Simulation summary

NaCl-type LuN by r2SCAN+rVV10 → total magnetic moment per atom 0.00 μ_B/atom
C6 Na1 Si1 Sr1 Zn1 [No. 156] by r²SCAN → total magnetic moment per atom 0.00 μ_B/atom
O26 Sr9 V6 Y1 [No. 6] by r2SCAN+U (remark: the magnetic order is undecided) → total magnetic moment per atom 0.02 μ_B/atom
Ga4 Gd12 O23 [No. 6] by r²SCAN (remark: the magnetic order is undecided) → total magnetic moment per atom 0.00 μ_B/atom
Ge2Nb9S6 [P-62m] by r²SCAN → total magnetic moment per atom 0.00 μ_B/atom
Ge5 S1 Se4 [No. 8] by r²SCAN → total magnetic moment per atom 0.00 μ_B/atom
Cs3Mg2ZnAs3 [Pmmn] by HSE06+D3 → total magnetic moment per atom 0.00 μ_B/atom
Al7 Li1 N6 O2 [No. 164] by r²SCAN → total magnetic moment per atom 0.00 μ_B/atom